DFT results

PBEsol run on rhombohedral SrPd₂In (#166) (remark: without LO-TO splitting) finished: ω_max(Γ) = 192 cm-1
r2SCAN run on tetragonal SrRh₂B₂N (#139), under an applied pressure of 10 GPa (remark: without LO-TO splitting) finished: ω_max(Γ) = 1238 cm-1
HSE06 run on orthorhombic Cd₃ZnTe₃S (#25), uniaxial [001] strain of -1% (remark: without LO-TO splitting) finished: ω_max(Γ) = 258 cm-1
rev-vdW-DF2 run on rhombohedral Te₂Se (#160), (0001)-plane biaxial strain: +2.4% (remark: without LO-TO splitting) finished: ω_max(Γ) = 182 cm-1
PBEsol run on rhombohedral Mg₂SeTe (#166), uniaxial [11̄00] strain of +0.5% (remark: without LO-TO splitting) finished: ω_max(Γ) = 302 cm-1
HSE06 run on La4Sc (R-3m), at 2 GPa (remark: without LO-TO splitting) finished: ω_max(Γ) = 161 cm-1
PBEsol run on orthorhombic Ba₆ZrSe₅O₃ (#42) (remark: without LO-TO splitting) finished: ω_max(Γ) = 603 cm-1
SevenNet-l3i5 (machine-learned potential) run on trigonal Mo₄V₂C₃ (#157) (remark: without LO-TO splitting) finished: ω_max(Γ) = 674 cm-1
PBEsol run on cubic LiPdP (#216) (remark: without LO-TO splitting) finished: ω_max(Γ) = 427 cm-1
r2SCAN run on Pb5C4Ge (I-4m2), -0.5% biaxial strain in the (001) plane (remark: without LO-TO splitting) finished: ω_max(Γ) = 515 cm-1
r2SCAN run on orthorhombic Zn₂Cd₃SSe₄ (#44), (001)-plane biaxial strain: +0.75% (remark: without LO-TO splitting) finished: ω_max(Γ) = 283 cm-1
HSE06 run on orthorhombic NbGa (#63) (remark: without LO-TO splitting) finished: ω_max(Γ) = 306 cm-1